compound, space group, case, method, remark, result
cubic Ge (germanium), Fd-3m, "antimony impurity on a germanium site at a pure-edge Lomer dislocation, Burgers vector 1/2⟨110⟩, line along ⟨110⟩, glide plane (001), core structure: 5/7 ring, one defect per 16.1 Å of line", dielectric-dependent r2SCAN hybrid on r2SCAN geometries, the same calculation in r2SCAN missed its lab check in Si; an electronic state is unsure; the crystal between the cell's cores is strongly sheared, "binding energy to the dislocation (positive if they attract, charge +1) 0.41 eV"
cubic Si (elemental silicon), Fd-3m, "Si-site Mg impurity at the Frank partial bounding an extrinsic stacking fault, Burgers vector 1/3⟨111⟩, line along ⟨110⟩, fault plane (111), core structure: 5/7 ring, with every atom fourfold, one defect per 15.4 Å of line", HSE06 on r2SCAN geometries, the same calculation in r2SCAN missed its lab check, "binding energy to the dislocation (positive if they attract, Fermi level 0.19 eV above the valence band) 2.80 eV; binding energy to the dislocation (positive if they attract, Fermi level 0.8 eV above the valence band) 2.50 eV"
cubic W (wolfram), Im-3m, "interstitial chlorine atom at the 71° 1/2⟨111⟩ dislocation (mixed character), slip vector 1/2⟨111⟩ on (110), line sense along ⟨111⟩, one defect per 8.2 Å of dislocation length", r2SCAN on PBEsol geometries, this method missed its lab check, binding energy to the dislocation (positive if they attract) 6.36 eV
hexagonal GaN (gallium mononitride), P63mc, "interstitial magnesium at an a-type threading edge dislocation (TED), Burgers vector 1/3⟨11-20⟩, line along [0001], glide plane (1-100), core structure: 5/7 ring, one defect per 10.4 Å of line", r²SCAN, "this method missed its lab check in Si; the core shifts or is rebuilt, so it depends on the defects' spacing", "binding energy to the dislocation (positive if they attract, Fermi level 1.14 eV above the valence band) 4.28 eV; binding energy to the dislocation (positive if they attract, Fermi level 1.99 eV above the valence band) 6.12 eV"
cubic GaAs (gallium monoarsenide), F-43m, "C-on-As substitution at the Ga-core perfect 60° dislocation, Burgers vector 1/2⟨110⟩, line along ⟨110⟩, glide plane (111), core structure: glide set, with a 5/7 ring and a single period, one defect per 16.0 Å of line", dielectric-dependent r2SCAN hybrid on r2SCAN geometries, "the same calculation in r2SCAN missed its lab check in Si; includes the potential of a charged line, which depends on the cell", "binding energy to the dislocation (positive if they attract, charge -1) 0.73 eV"
hexagonal SiC (carborundum), P63mc, "substitutional Sn on the Si site at the Si-core 30° Shockley partial in the basal plane, 4H polytype, Burgers vector 1/3⟨1-100⟩, line along ⟨11-20⟩, glide plane (0001), core structure: glide set, with its core atoms paired along the line, one defect per 12.3 Å of line", r²SCAN, this method missed its lab check in Si, "binding energy to the dislocation (positive if they attract, Fermi level 0.44 eV above the valence band) 0.62 eV; binding energy to the dislocation (positive if they attract, Fermi level 2.44 eV above the valence band) 0.62 eV"
cubic Al (aluminium), Fm-3m, "substitutional Hf on the Al site at the 1/2⟨110⟩ edge dislocation, slip vector 1/2⟨110⟩ on (111), line sense along ⟨112⟩, one defect per 9.8 Å of dislocation length", GGA-PBEsol, the same calculation in r2SCAN missed its lab check, binding energy to the dislocation (positive if they attract) 0.15 eV
Mo, Im-3m, "P on Mo's site at the 1/2⟨111⟩ edge dislocation, Burgers vector 1/2⟨111⟩, line along ⟨112⟩, glide plane (110), one defect per 7.7 Å of line", RPBE on PBEsol geometries, the same calculation in r2SCAN missed its lab check in other metals, binding energy to the dislocation (positive if they attract) 1.60 eV